DFT-r2SCAN predicts that the XPS As 3d signal of tetragonal ordered InSb₀.₅As₀.₅ in P4̄m2 (reference: arsenic, in space group 166) has a binding energy E_B (E_F = 0) of 40.31 eV, a core-electron binding energy shift (ΔCEBE) of -1.39 eV, an initial-state contribution to the core-level shift of -1.29 eV and a BE shift due to core-hole screening of -0.10 eV.
DFT-r2SCAN gives the XPS Au 4f signal of β-Ti₃Au in Pm3̄n (reference: gold, in space group 225) a binding energy E_B (E_F = 0) of 85.05 eV, a core-electron binding energy shift (ΔCEBE) of 1.05 eV, an initial-state contribution to the core-level shift of 1.35 eV and a BE shift due to core-hole screening of -0.30 eV.
DFT-r2SCAN gives the N 1s core level of Fe3PdN in Pm-3m (reference: TiN, in space group 225) a binding energy E_B (E_F = 0) of 397.60 eV, a core-electron binding energy shift (ΔCEBE) of 0.43 eV, an initial-state contribution to the core-level shift of 0.50 eV and a BE shift due to core-hole screening of -0.06 eV.
DFT-r2SCAN gives the B 1s core level of orthorhombic Fe3B in Pnma (reference: ZrB2, in space group 191) a binding energy E_B (E_F = 0) of 187.43 eV, a core-electron binding energy shift (ΔCEBE) of -0.47 eV, an initial-state contribution to the core-level shift of -0.08 eV and a BE shift due to core-hole screening of -0.39 eV.
DFT-r2SCAN gives the XPS Ir 4f signal of pyrochlore yttrium iridate (reference: iridium, in space group 225) a binding energy E_B (E_F = 0) of 60.75 eV, a core-electron binding energy shift (ΔCEBE) of -0.05 eV, an initial-state contribution to the core-level shift of 0.05 eV and a BE shift due to core-hole screening of -0.10 eV.
DFT-r2SCAN gives the Cu 2p core level of Ti3Cu4 in I4/mmm (reference: copper, in space group 225) a binding energy E_B (E_F = 0) of 933.32 eV, a core-electron binding energy shift (ΔCEBE) of 0.62 eV, an initial-state contribution to the core-level shift of 0.79 eV and a BE shift due to core-hole screening of -0.17 eV.
DFT-r2SCAN gives the Ir 4f core level of Ru7IrO16 in Immm (reference: iridium, in space group 225) a binding energy E_B (E_F = 0) of 61.44 eV, a core-electron binding energy shift (ΔCEBE) of 0.64 eV, an initial-state contribution to the core-level shift of 0.51 eV and a BE shift due to core-hole screening of 0.13 eV.
DFT-r2SCAN gives the Bi 4f core level of Bi2Ir2O7 in Fd-3m (reference: bismuth, in space group 166) a binding energy E_B (E_F = 0) of 157.99 eV, a core-electron binding energy shift (ΔCEBE) of 0.99 eV, an initial-state contribution to the core-level shift of 0.53 eV and a BE shift due to core-hole screening of 0.46 eV.